Computed values

DFT-LDA gives Sc2GeSe (R-3m, #166) a density of states within about 0.2 eV of the Fermi level of 0.250 states/eV per atom and a mean Fermi velocity of 5.039 10⁵ m/s.